Computed values

Task: estimate the DFT-r2SCAN result for MgSc4Al6O16 (C2, No. 5).
Answer: formation energy -3.38 eV per atom

Task: estimate the DFT-r2SCAN result for Y3IrTe2 (P-3m1, No. 164).
Answer: formation energy -1.34 eV per atom

Q: What does r2SCAN+rVV10 give for WTeO5 (P21)?
A: The formation energy is -1.71 eV per atom.

Q: What does r2SCAN+rVV10 give for neodymium diselenide (P21/c, No. 14)?
A: The formation energy is -1.92 eV per atom.

Task: estimate the DFT-r2SCAN result for Y3Mg2AlSi2O12 (I41/acd).
Answer: formation energy -3.47 eV per atom

Task: estimate the DFT-HSE06 result for K2ZnS2 (Ibam, No. 72).
Answer: formation energy -1.19 eV per atom

Task: estimate the r2SCAN+U+rVV10 result for MoSiO2(PO4) (C2/c).
Answer: formation energy -2.51 eV per atom

Task: estimate the DFT-r2SCAN result for Nb4MoS4 (I4/m, No. 87).
Answer: formation energy -0.94 eV per atom

Q: What does HSE06+D3 give for BTe (C2/m, No. 12)?
A: The formation energy is 0.10 eV per atom.

Task: estimate the DFT-HSE06 result for Pd2PtAs (I-4, No. 82).
Answer: formation energy -0.42 eV per atom

Task: estimate the DFT-r2SCAN result for ScVC (C2/m, No. 12).
Answer: formation energy -0.48 eV per atom

Q: What does r2SCAN+U give for In11CrW12O48 (Fmmm, No. 69)?
A: The formation energy is -2.09 eV per atom.

Task: estimate the DFT-r2SCAN result for titanium diberyllide (P6/mmm, No. 191).
Answer: formation energy -0.16 eV per atom

Task: estimate the DFT (LDA) result for Y6Zr3N8F2 (R-3m, No. 166).
Answer: formation energy -2.40 eV per atom

Task: estimate the DFT-r2SCAN result for Cu2Mg9Zn14Te24 (Pm, No. 6).
Answer: formation energy -0.68 eV per atom

Task: estimate the DFT-r2SCAN result for W4Al (I4/m, No. 87).
Answer: formation energy -0.01 eV per atom